First-principles data

According to HSEsol+SOC, TaCu$_2$Al (Cmmm, no. 65) has a calculated band-gap energy of 0.0 eV. At the evGW0@PBEsol level, BaScSiF (P4/nmm, no. 129) (-1.5% equibiaxial strain in (100)) shows a calculated direct band gap of 1.815 eV. At the PET-MAD-S 1.6 (machine-learned potential) level, Ca$_6$MgCd$_3$Al$_2$ (I4mm, no. 107) shows a speed of sound (shear waves, polycrystal) of 2.388 km/s and an elastic-constant Debye temperature T$_D$ of 261.6 K. At the DFT (LDA) level, BaNbSbO6 (Cm) shows an alloy formation enthalpy from the C2/m parent compounds BaNb$_2$O$_6$ and BaSb$_2$O$_6$ of 21.11 meV/atom. According to HISS, CdZn$_2$S$_2$Se (C222, no. 21) (+1.5% equibiaxial strain in (001)) has a frequency of the lowest Γ-point optical mode (negative values denote imaginary frequencies) of 39.07 1/cm. According to DFT (r2SCAN), SrCaLi$_2$HfSe$_5$ (Cm, no. 8) has a V/N of 24 Å³/atom. At the PET-OMAD-S (machine-learned potential) level, W$_3$NbSi$_8$ (P4/mmm, no. 123) shows a frequency of the lowest Γ-point optical mode (negative values denote imaginary frequencies) of 82.31 1/cm. At the DFT (r2SCAN) level, wurtzite magnesium selenide (P6$_3$mc, no. 186) (+1.5% [11-20] uniaxial strain) shows a total energy per atom referenced to zero strain of 0.860 meV/atom and a uniaxial stress (tension positive) of 0.707 GPa. At the G0W0+BSE level, trigonal dilithium hexafluorozirconate shows an electron–hole binding energy of the lowest direct excitonic state of 3.477 eV, a spectral position of the lowest-energy bright exciton of 8.245 eV and an index of refraction at 589 nm (excitons included) of 1.492. According to r2SCAN+rVV10, NaSnN (P63mc) has a ΔH$_f$ of -0.3 eV per atom. At the DFT (PBEsol) level, CsRb$_2$TeF (P4/mmm, no. 123) (remark: without LO-TO splitting) shows a highest-frequency Γ mode without LO–TO splitting of 197 1/cm. According to revPBE0, MgCdSn$_2$P$_2$As$_2$ (P1, no. 1) has a calculated band-gap energy of 1.8 eV.